Calculated properties

Q: What does a mean-field microkinetic model on rev-vdW-DF2 (worse than guessing on published processes) give for three-step thermal ALD of Al₃Sc with ScI₃, Al(CH₃)₂Cl and H₂ pulses, in that order, on Al₃Sc(111) with mixed Al–Sc termination (doses: 10 Pa for 2 s then 100 Pa for 10 s then 100 Pa for 10 s, with 5 s purges) (remark: this model missed its lab check; saturation is unsure, as dense layers rebuild the surface; no growth of Al3Sc, with solid C favoured; that may be false, as this functional puts deposition too far uphill; not yet steady; growth may be false, as a reactant would probably just condense)?
A: The net growth per cycle (GPC) of Al at 100 °C is 0.00 atoms/nm², the net growth per cycle (GPC) of Sc at 100 °C is 0.00 atoms/nm², the net growth per cycle (GPC) of Al at 200 °C is 0.055 atoms/nm² and the net growth per cycle (GPC) of Sc at 200 °C is 0.018 atoms/nm².

Task: estimate the a mean-field microkinetic model on rev-vdW-DF2 (worse than guessing on published processes) result for thermal ALD of RuAl on Al-terminated RuAl(100) from Ru(tmm)(CO)3, then AlH(CH3)2 (doses: 10 Pa for 2 s then 100 Pa for 10 s, with 5 s purges, tmm: trimethylenemethane) (remark: this model missed its lab check; growth from the precursor alone may be false; the model has no sink for the precursor's carbon, so any that stays limits growth; no growth of RuAl, with solid Al2O3 favoured; that may be false, as this functional puts deposition too far uphill; not yet steady).
Answer: net growth per cycle (GPC) of Al at 200 °C 0.10 atoms/nm² and net growth per cycle (GPC) of Ru at 200 °C 0.00 atoms/nm²

Task: estimate the a mean-field microkinetic model on r2SCAN+rVV10//rev-vdW-DF2 (worse than guessing on published processes) result for Al₃Ta growth on the Al-terminated Al₃Ta(110) surface by thermal ALD with sequential pulses of Ta(N(CH₃)₂)5, AlCl₃ and finally H₂ (doses: 10 Pa for 2 s then 100 Pa for 10 s then 100 Pa for 10 s, with 5 s purges) (remark: this model missed its lab check; the model has no sink for the precursor's carbon, so any that stays limits growth; saturation is unsure, as dense layers rebuild the surface; no growth of Al3Ta, with solid TaC favoured; that may be false, as this functional puts deposition too far uphill).
Answer: net growth per cycle (GPC) of Al at 100 °C 0.00 atoms/nm² and net growth per cycle (GPC) of Ta at 100 °C 0.00 atoms/nm²

Task: estimate the a mean-field microkinetic model on RPBE//rev-vdW-DF2 (worse than guessing on published processes) result for thermal CoAl ALD (starting surface: Al/Co-terminated CoAl(110), dose order: Co(acac)2, Al(CH₃)₃, H₂) (doses: 10 Pa for 2 s then 100 Pa for 10 s then 100 Pa for 10 s, with 5 s purges, acac: acetylacetonate) (remark: this model missed its lab check; the model has no sink for the precursor's carbon, so any that stays limits growth; no growth of CoAl, with solid C favoured; that may be false, as this functional puts deposition too far uphill; not yet steady).
Answer: net growth per cycle (GPC) of Al at 200 °C 0.00 atoms/nm², net growth per cycle (GPC) of Co at 200 °C 0.00 atoms/nm², net growth per cycle (GPC) of Al at 300 °C 0.91 atoms/nm² and net growth per cycle (GPC) of Co at 300 °C 0.00 atoms/nm²

Task: estimate the a mean-field microkinetic model on optB88-vdW//rev-vdW-DF2 (worse than guessing on published processes) result for thermal ALD of IrAl on Al/Ir-terminated IrAl(110) from Ir(acac)(CO)2, then Al(CH3)2Cl, then H2 (doses: 10 Pa for 2 s then 100 Pa for 10 s then 100 Pa for 10 s, with 5 s purges, acac: acetylacetonate) (remark: this model missed its lab check; growth from the precursor alone may be false; the model has no sink for the precursor's carbon, so any that stays limits growth; some by-products' volatility is assumed; self-limited growth).
Answer: net growth per cycle (GPC) of Al at 400 °C 0.61 atoms/nm² and net growth per cycle (GPC) of Ir at 400 °C 0.47 atoms/nm²

Task: estimate the a mean-field microkinetic model on r2SCAN+rVV10//rev-vdW-DF2 (worse than guessing on published processes) result for thermal ALD of CuAl2 on Al-terminated θ-CuAl2(001) from Cu(acac)2, then Al(CH3)3 (doses: 10 Pa for 2 s then 100 Pa for 10 s, with 5 s purges, acac: acetylacetonate) (remark: this model missed its lab check; the precursor already loosens a ligand as it lands; the model has no sink for the precursor's carbon, so any that stays limits growth; saturation is unsure, as dense layers rebuild the surface; no growth of CuAl2, with solid Al2O3 favoured; that may be false, as this functional puts deposition too far uphill).
Answer: net growth per cycle (GPC) of Al at 100 °C 0.00 atoms/nm² and net growth per cycle (GPC) of Cu at 100 °C 0.00 atoms/nm²

Q: What does a mean-field microkinetic model on optB88-vdW//rev-vdW-DF2 (worse than guessing on published processes) give for thermal atomic layer deposition of Al₃Ti from TiF₄, followed by Al(CH₃)₃ and then H₂, on the Al-terminated Al₃Ti(110) surface (doses: 10 Pa for 2 s then 100 Pa for 10 s then 100 Pa for 10 s, with 5 s purges) (remark: this model missed its lab check; saturation is unsure, as dense layers rebuild the surface; growth, with solid C favoured; the amount may depend on the film's assumed reach; the co-reactant alone keeps depositing its own metal; the outcome rests on a by-product's vapour pressure, which is very unsure)?
A: The net growth per cycle (GPC) of Al at 400 °C is 3.4 atoms/nm² and the net growth per cycle (GPC) of Ti at 400 °C is 1.1 atoms/nm².

Q: What does a mean-field microkinetic model on rev-vdW-DF2 (worse than guessing on published processes) give for thermal ALD of RhAl on Al/Rh-terminated RhAl(110) from RhF6, then AlI3, then H2 (doses: 10 Pa for 2 s then 100 Pa for 10 s then 100 Pa for 10 s, with 5 s purges) (remark: this model missed its lab check; saturation is unsure, as dense layers rebuild the surface; by-products leave only because the model's crowding weakens their binding; self-limited growth, off the film's composition, with solid AlF3 favoured; not yet steady; the outcome rests on a by-product's vapour pressure, which is very unsure)?
A: The net growth per cycle (GPC) of Al at 100 °C is 0.00 atoms/nm² and the net growth per cycle (GPC) of Rh at 100 °C is 0.35 atoms/nm².

Q: What does a mean-field microkinetic model on RPBE//rev-vdW-DF2 (worse than guessing on published processes) give for thermal ALD of NiAl on Al/Ni-terminated NiAl(110) from Ni(iPr-dad)2, then Al(CH3)3, then H2 (doses: 10 Pa for 2 s then 100 Pa for 10 s then 100 Pa for 10 s, with 5 s purges, iPr-dad: 1,4-diisopropyl-1,4-diazabutadiene) (remark: this model missed its lab check; the model has no sink for the precursor's carbon, so any that stays limits growth; no growth of NiAl, with solid C favoured; that may be false, as this functional puts deposition too far uphill)?
A: The net growth per cycle (GPC) of Al at 200 °C is 0.00 atoms/nm² and the net growth per cycle (GPC) of Ni at 200 °C is 0.00 atoms/nm².

Q: What does a mean-field microkinetic model on optB88-vdW//rev-vdW-DF2 (worse than guessing on published processes) give for AB-type thermal ALD of TiAl (A = TiBr₄, B = Al(CH₃)₃) on the Al-terminated γ-TiAl(110) surface (doses: 10 Pa for 2 s then 100 Pa for 10 s, with 5 s purges) (remark: this model missed its lab check; saturation is unsure, as dense layers rebuild the surface; no growth of TiAl, with solid TiC favoured; that may be false, as this functional puts deposition too far uphill; not yet steady; the outcome rests on a by-product's vapour pressure, which is very unsure)?
A: The net growth per cycle (GPC) of Al at 200 °C is 0.012 atoms/nm² and the net growth per cycle (GPC) of Ti at 200 °C is 0.029 atoms/nm².